Simulation summary

Formula & Symmetry & Case & Theory & Remark & Net moment [μB/atom] \\
\hline
MnNiP & P4/nmm & - & LDA & - & 1.02 \\
La3FeAu & C2/m & (010) surface, 5.7 Å film & PBEsol & - & 0.00 \\
CaCo4As2 & - & (100) film, around 14 Å in thickness, indices relative to the ordered structure's axes, outermost As exchanged for P & r²SCAN & - & 0.70 \\
La2RuAlO6 & R-3 & (11-20) surface, 8.3 Å film & PBEsol & - & 0.10 \\
layered perovskite Sr2VO4 & - & - & HSE06 & - & 0.14 \\
cubic CrIrGa2 & #225 & (110) slab, film thickness 8.5 Å & LDA & - & 0.81 \\
HfCrP & - & (001) film, thickness ≈ 8 Å, Fe substituted for the outermost Hf & r²SCAN & doubtful & 0.68 \\
tetragonal CoNi4Pd & #123 & - & r²SCAN & - & 0.85 \\
tetragonal CeTiGe & #139 & (001) slab, film thickness 7.9 Å & PBEsol & - & 0.37 \\
rhombohedral Fe6Co & #148 & (11-20) slab, film thickness 15.7 Å & PBEsol & - & 2.31 \\
tetragonal UAsS & #139 & (100) slab, film thickness 3.8 Å & LDA & - & 0.67 \\
Fe2Zr3Si4 & C2/m & (010) surface, 7.8 Å film & r²SCAN & - & 0.45 \\
Sc3Ga & - & (10-10) film, about 11 Å thick, with Ti for the outermost Sc & PBEsol & doubtful & 0.39 \\
tetragonal VRu3Ge2 & #123 & (101) slab, film thickness 8.5 Å & PBEsol & - & 0.00 \\
LiTiTe2 & P-3m1 & (11-20) surface, 9.7 Å film & LDA & - & 0.03 \\
hexagonal Y6MnAs2 & #189 & (10-10) slab, film thickness 6.7 Å & PBEsol & - & 0.13 \\